formula; system; method; remark; result
[001] asymmetric tilt Σ5 (430)/(100) GB of fcc-Au; -; RPBE; the same calculation in r2SCAN missed its lab check; E_GB 0.321 J m⁻²
gaseous FeBr; -; PBE0-D3(BJ); a ground state's spin is unsure; "electric dipole moment 4.33 D; highest occupied molecular orbital eigenvalue, ε_HOMO -5.58 eV; calculated ΔE_HOMO-LUMO 2.36 eV; E_ZPE 1.9 kJ mol⁻¹; standard molar entropy S°_m(298 K) 260 J/(mol K); ω of the strongest IR band (harmonic) 311 cm^-1"
zinc blende gallium monoarsenide; hydrogen–hydrogen defect pair (H(i)–H(i)), charge 0, atom: As with 4 Ga at 2.45 to 2.48 Å, 2.8 Å from the defect; PBEsol ΔSCF on r²SCAN geometries; "such values missed their lab check; one k-point can split like atoms by about 0.3 eV"; ΔBE(As 3d) vs. defect-free bulk -0.04 eV
gas-phase oxidative addition Mo(CH2CHCH2)Cp(CO) + CH3CH2I → Mo(CH2CHCH2)(C2H5)CpI(CO); -; PW6B95-D3(BJ)//ωB97X-D3(BJ); the same calculation in ωB97M-V missed its lab check on transition metals' reaction enthalpies; H(products) − H(reactants) at 298 K -107.9 kJ mol⁻¹
nickel disilicide; densely packed step exposing a triangular microfacet (step B) on the (111) facet, fluorite structure, unreconstructed, terrace ending in a whole Si-Ni-Si layer, one layer high, from the vicinal (331) surface with terraces 7.7 Å wide, third lowest-energy edge termination in PBEsol at midway chemical potentials, whose least coordinated atom is Si with 4 neighbours, with 1 more Si atom per period than the crystal and its terraces would have; GGA-PBEsol; -; "drop in ledge energy per repeat length on geometry optimization 260 meV; number of extra broken bonds per step period relative to the terraces (2.80 Å cutoff) 3.33; period along the step edge 3.81 angstrom; step height 3.11 angstrom"
the gas-phase reaction MoCpEt(CO)3 → MoCpH(CO)3 + C2H4; -; PBE0-D3(BJ); -; "transition-state imaginary wavenumber (magnitude) 536 cm^-1; R_TS(C-H) for bond breaking 1.777 angstrom; R_TS(Mo-C) for bond breaking 2.267 angstrom; forming Mo-H bond length in the transition state 1.720 angstrom"
ZnO (P63mc) with Nb on 2.78% of the Zn sites (1.2×10²¹ cm⁻³); periodic array of neutral dopants, at the undoped r2SCAN lattice, site symmetry m, no spin-orbit coupling; LAK on r²SCAN geometries; "not checked against measurements; another form is close in energy, and other methods may prefer it"; "proportion of the CBM wavefunction residing on Nb 1.0 %; CBM spin splitting (minority − majority) 0.029 eV"
amorphous InGaZnO4 of low density (5.53 g/cm³); "Ga atom (bonded to 4 O; 3.86 Å from the defect) at an O vacancy (charge 0; the missing O was bonded to 1 In, 1 Ga and 1 Zn; nearest metals Zn at 2.2 Å, In at 2.2 Å, Ga at 2.6 Å, Zn at 3.2 Å and Zn at 3.3 Å)"; HSE06 on r²SCAN geometries; "such values missed their lab check; a learned potential made the glass; it may ionize in a larger cell"; quadrupole interaction constant C_Q of the ⁷¹Ga nucleus 20.2 MHz
the aqueous cleavage of the Si-O bond of Si(OH)3-OSiH3 (a cluster model of SiO2) by two HF; 3 further explicit waters, etchant at 1 mol/L, its parts already together, associative path; ωB97M-V/C-PCM//B3LYP-D4; "this method missed its lab check; in ωB97M-V/SMD it lies below a neighboring minimum, so is no barrier from that side"; TS3 free energy vs. free reactants (Si-O bond rupture, 25 °C) 40.0 kJ mol⁻¹
sinoite (disilicon dinitride oxide); vacancy–vacancy defect pair (VO–VO), charge -1, spin 1/2, about Cs symmetry, nucleus: N with 3 Si at 1.72 to 1.80 Å, 4.36 Å from the atom with the most spin, mean of 2 alike; PBEsol on HSE06 geometries; -; "isotropic ¹⁴N hfcc 18.1 MHz; ¹⁴N anisotropic hyperfine constant b (A∥ = a + 2b) 0.85 MHz; e²Qq/h (¹⁴N) -2.10 MHz; spin density integrated over the atom's Voronoi cell 0.025 electrons"
Ca-V co-doped wurtzite AlN with 4.17% Ca and 2.08% V on the cation sites; stress-free, single Al45Ca2VN48 special quasirandom structure, lowest-barrier path found without constraints for polarization reversal in 48 formula units; r²SCAN+rVV10; not checked against measurements; barrier height for polarization switching 85.6 meV per formula unit
gas-phase reaction C6H5NH2 + Si(NH2)4 → NH3 + Si(NH2)3(NHC6H5); "second reactant: a molecular model of an amino group; surface modeled: silicon nitride"; PW6B95-D3(BJ)//ωB97X-D3(BJ); not checked against measurements; 298 K activation enthalpy for the singlet channel measured from the separated-reactant asymptote 111.9 kJ mol⁻¹